Calculated properties

| Formula | Case | Functional | Remark | Result |
|---|---|---|---|---|
| wurtzite-structure GaN containing 2.08 at.% lithium and 4.17 at.% titanium relative to total cations | zero pressure, single Ga45Ti2LiN48 SQS realization, uniform (no nucleation or domain walls) switching through the layered hexagonal structure | HSE06 on r²SCAN+rVV10 geometries | - | calculated band gap (at the transition state) 2.76 eV |
| perovskite KNbO3 | (110) film at +2% biaxial strain, space group Cm | HSE06 on r²SCAN+rVV10 geometries | not checked against measurements; functionals give different space groups; one mode may be slightly unstable | calculated band gap 3.61 eV |
| Ba-doped monoclinic HfO2 (P21/c) with Ba on 6.25% of cation sites and charge-compensating vacancies on 3.12% of O sites | polar-phase (111) in-plane lattice, ε∥ = -2%, this phase in its lowest-energy epitaxial orientation, single quasirandom Hf30Ba2O62 supercell | HSE06 on r²SCAN+rVV10 geometries | not checked against measurements; the monoclinic phase is strongly distorted | calculated band gap (counting any defect levels) 5.49 eV |
| Mg-substituted wurtzite AlN, 12.5% on cation sites, with 4.17% of N sites vacant to compensate | cell relaxed to zero stress, single Al42Mg6N46 SQS, lowest-energy polarization inversion path found with no imposed uniformity, 48 f.u. | HSE06 on r²SCAN+rVV10 geometries | - | calculated band gap (at the transition state) 1.73 eV |
| layered hexagonal (held flat) AlN with Be on 8.33% of the cation sites and Ti on 8.33% of the cation sites | stress-free, one quasi-random Al40Be4Ti4N48 cell | HSE06 on r²SCAN+rVV10 geometries | this method missed its lab check | calculated band gap (counting any defect levels) 2.41 eV |
| polar o-Hf0.5Zr0.5O2 with 3.12% of the cations replaced by Sr and 1.56% of the O sites left vacant as compensation | (001) film, -2% biaxial strain, one Zr16Hf15SrO63 SQS, lowest-barrier unconstrained switching path found, 32 f.u. | HSE06 on r²SCAN+rVV10 geometries | - | calculated band gap (at the transition state) 5.34 eV |
| GaN:Zn,Sn (12.5 and 12.5 cat%, respectively), layered hexagonal structure with the layers fixed flat | zero stress, one Ga36Zn6Sn6N48 special quasirandom structure (SQS) | HSE06 on r²SCAN+rVV10 geometries | this method missed its lab check | calculated band gap (counting any defect levels) 1.70 eV |
| polar orthorhombic (Pca21) Hf0.5Zr0.5O2 with Ti on 12.5% of the cation sites | (111) film at -2% biaxial strain, one quasi-random Hf14Zr14Ti4O64 cell, uniform polarization reversal with oxygen crossing the cation planes, through Pbcm | HSE06 on r²SCAN+rVV10 geometries | - | calculated band gap (at the transition state) 4.72 eV |